Computed values

charge-compensated La-doped tetragonal HfO2 (P42/nmc) with La on 6.25% of cation sites and vacancies on 1.56% of O sites (epitaxially strained to the (111) plane of the polar phase at +1% biaxial strain, in its own lowest-energy orientation, single Hf30La2O63 SQS) was studied in r2SCAN+rVV10 (remark: this method missed its lab check; the tetragonal cell is distorted, and is tetragonal only on average), where its mean static dielectric constant at fixed strain equals 31.5, its clamped out-of-plane static dielectric constant, with the fourfold axis tilted about 55° from the normal equals 26.5, its lowest principal low-frequency permittivity at constant strain, electronic plus ionic equals 23.8, its ε2^S (static, ε1^S ≤ ε2^S ≤ ε3^S, principal values) equals 28.9 and its largest principal static dielectric constant at fixed strain equals 41.8. polar o-ZrO2 with 12.5% of the cations replaced by Ga and 3.12% of the O sites left vacant as compensation ((111) growth plane, +2% biaxial strain, disorder represented by a single quasi-random Zr28Ga4O62 supercell) was studied in r2SCAN+rVV10 (remark: not checked against measurements; the polar phase is strongly distorted), where its mean static dielectric constant at fixed strain equals 29.7, its static dielectric constant normal to the film at fixed strain equals 28.6, its mean high-frequency relative permittivity equals 4.85, its clamped static relative permittivity along a (long axis) equals 20.1, its ε22(0), electronic plus ionic, at fixed strain equals 30.4 and its static dielectric constant parallel to the polarization axis c at constant strain equals 38.5. polar o-ZrO2 with 12.5% of the cations replaced by Bi and 3.12% of the O sites left vacant as compensation (zero pressure, one Zr28Bi4O62 SQS) was studied in DFT-LDA, where its mean static dielectric constant at fixed strain equals 27.6, its clamped static relative permittivity along a (long axis) equals 23.4, its ε22(0), electronic plus ionic, at fixed strain equals 28.3 and its static dielectric constant parallel to the polarization axis c at constant strain equals 30.9. Within DFT-LDA, perovskite-type SrZrO3 ((001)-oriented film under -1% biaxial strain, space group P21/m, pseudocubic axes with a ≤ b, single domain, 0 K, constant strain) (remark: not checked against measurements) is found to have an orientationally averaged static dielectric constant of 30.3, a static dielectric constant εs normal to the film plane of 33.2, an a-axis static dielectric constant of 26.8, an εb(0) of 30.9 and a static permittivity εc of 33.2. Within r2SCAN meta-GGA, the polar Pca2₁ phase of Hf0.5Zr0.5O2 with 3.12 cat.% C (zero pressure, one Zr16Hf15CO64 SQS) is found to have a mean static dielectric constant at fixed strain of 22.9, a clamped static relative permittivity along a (long axis) of 20.3, an ε22(0), electronic plus ionic, at fixed strain of 23.8 and a static dielectric constant parallel to the polarization axis c at constant strain of 24.5. tetragonal (P42/nmc) ZrO2 with Ga on 6.25% of the cation sites and compensating vacancies on 1.56% of the O sites (clamped to the polar phase's (111) plane at 0% biaxial strain, in its own lowest orientation, one quasi-random Zr30Ga2O63 cell) was studied in DFT (PBEsol) (remark: the same calculation in r2SCAN+rVV10 missed its lab check), where its mean static dielectric constant at fixed strain equals 45.6, its clamped out-of-plane static dielectric constant, with the fourfold axis tilted about 55° from the normal equals 43.5, its lowest principal low-frequency permittivity at constant strain, electronic plus ionic equals 20.5, its ε2^S (static, ε1^S ≤ ε2^S ≤ ε3^S, principal values) equals 56.4 and its largest principal static dielectric constant at fixed strain equals 60.0. TiO2 in the rutile structure with Al on 2 of the Ti sites and 1 O site left vacant in 8 formula units (most stable candidate in the search, -2% biaxially strained (001) layer with Cm symmetry, rutile prototype axes with b ≥ a, monodomain at 0 K with no strain relaxation) was studied in DFT (PBEsol) (remark: the same calculation in r2SCAN+rVV10 missed its lab check; undoped rutile TiO2 comes out much too soft), where its orientationally averaged static dielectric constant equals 45.0, its static dielectric constant εs normal to the film plane equals 71.7, its a-axis static dielectric constant equals 31.6, its εb(0) equals 31.6 and its static permittivity εc equals 71.7. Within DFT-LDA, charge-compensated Gd-doped tetragonal ZrO2 (P42/nmc) with Gd on 6.25% of cation sites and vacancies on 1.56% of O sites (epitaxially strained to the (111) plane of the polar phase at 0% biaxial strain, in its own lowest-energy orientation, single Zr30Gd2O63 SQS) (remark: the same calculation in r2SCAN+rVV10 missed its lab check) is found to have a mean static dielectric constant at fixed strain of 37.0, a clamped out-of-plane static dielectric constant, with the fourfold axis tilted about 55° from the normal of 34.5, a lowest principal low-frequency permittivity at constant strain, electronic plus ionic of 23.1, an ε2^S (static, ε1^S ≤ ε2^S ≤ ε3^S, principal values) of 42.2 and a largest principal static dielectric constant at fixed strain of 45.6. Within DFT-LDA, charge-compensated La-doped tetragonal Hf0.5Zr0.5O2 (P42/nmc) with La on 12.5% of cation sites and vacancies on 3.12% of O sites (epitaxially strained to the (111) plane of the polar phase at -2% biaxial strain, in its own lowest-energy orientation, single Hf14Zr14La4O62 SQS) (remark: the same calculation in r2SCAN+rVV10 missed its lab check; the tetragonal cell is distorted, and is tetragonal only on average) is found to have a mean static dielectric constant at fixed strain of 30.5, a clamped out-of-plane static dielectric constant, with the fourfold axis tilted about 55° from the normal of 30.0, a lowest principal low-frequency permittivity at constant strain, electronic plus ionic of 24.9, an ε2^S (static, ε1^S ≤ ε2^S ≤ ε3^S, principal values) of 30.7 and a largest principal static dielectric constant at fixed strain of 35.9. Within HSE06 hybrid DFT, V-doped polar orthorhombic (Pca2_1) Hf0.5Zr0.5O2 with V on 12.5% of the cation sites and compensating vacancies on 3.12% of the cation sites (zero pressure, one Zr14Hf13V4O64 SQS) (remark: the polar phase is strongly distorted; linear only in small fields) is found to have a mean static dielectric constant at fixed strain of 28.9, a clamped static relative permittivity along a (long axis) of 21.2, an ε22(0), electronic plus ionic, at fixed strain of 33.5 and a static dielectric constant parallel to the polarization axis c at constant strain of 32.2. polar orthorhombic ZrO2 (space group Pca2_1) with 6.25% of the cations replaced by Sc and 3.12% of the anions replaced by F (zero pressure, one Zr30Sc2O62F2 SQS) was studied in r2SCAN meta-GGA, where its mean static dielectric constant at fixed strain equals 24.9, its clamped static relative permittivity along a (long axis) equals 21.3, its ε22(0), electronic plus ionic, at fixed strain equals 26.6 and its static dielectric constant parallel to the polarization axis c at constant strain equals 26.9. O-deficient Sn-doped monoclinic HfO2 (P21/c), 3.12% of cations replaced by Sn and 1.56% of O sites vacant without charge compensation (zero pressure, one Hf31SnO63 SQS) was studied in DFT (PBEsol) (remark: not checked against measurements), where its mean static dielectric constant at fixed strain equals 19.0, its mean high-frequency relative permittivity equals 5.09, its lowest principal low-frequency permittivity at constant strain, electronic plus ionic equals 15.7, its ε2^S (static, ε1^S ≤ ε2^S ≤ ε3^S, principal values) equals 19.8 and its largest principal static dielectric constant at fixed strain equals 21.5. tetragonal (P42/nmc) Hf0.5Zr0.5O2 with La on 6.25% of the cation sites, Ga on 6.25% of the cation sites and compensating vacancies on 3.12% of the O sites (stress-free, one quasi-random Hf14Zr14La2Ga2O62 cell) was studied in r2SCAN meta-GGA (remark: the same calculation in r2SCAN+rVV10 missed its lab check; the tetragonal cell is distorted, and is tetragonal only on average; the cell is held, and may deform if free), where its mean static dielectric constant at fixed strain equals 33.2, its lowest principal low-frequency permittivity at constant strain, electronic plus ionic equals 25.5, its ε2^S (static, ε1^S ≤ ε2^S ≤ ε3^S, principal values) equals 32.4 and its largest principal static dielectric constant at fixed strain equals 41.7. cation-codoped polar orthorhombic Hf0.5Zr0.5O2 containing Ca (6.25% of cation sites) and Nb (12.5% of cation sites) (zero pressure, one Hf13Zr13Nb4Ca2O64 SQS) was studied in HSE06 hybrid DFT, where its mean static dielectric constant at fixed strain equals 26.3, its clamped static relative permittivity along a (long axis) equals 21.9, its ε22(0), electronic plus ionic, at fixed strain equals 29.2 and its static dielectric constant parallel to the polarization axis c at constant strain equals 27.8. Within HSE06 hybrid DFT, polar orthorhombic (space group No. 29) ZrO2 with Ge on 6.25% of cation sites and uncompensated V_O on 1.56% of the O sublattice (zero pressure, one Zr30Ge2O63 SQS) (remark: not checked against measurements) is found to have a mean static dielectric constant at fixed strain of 25.6, a mean high-frequency relative permittivity of 4.68, a clamped static relative permittivity along a (long axis) of 21.6, an ε22(0), electronic plus ionic, at fixed strain of 26.9 and a static dielectric constant parallel to the polarization axis c at constant strain of 28.4. Within DFT-LDA, Ruddlesden-Popper Ba3Zr2O7 ((001) film at -2% biaxial strain, space group Ccce, the ideal Ruddlesden-Popper cell's axes a ≤ b, single domain at 0 K and fixed strain) (remark: not checked against measurements) is found to have an orientationally averaged static dielectric constant of 32.6, a static dielectric constant εs normal to the film plane of 24.8, an a-axis static dielectric constant of 36.5, an εb(0) of 36.5 and a static permittivity εc of 24.8.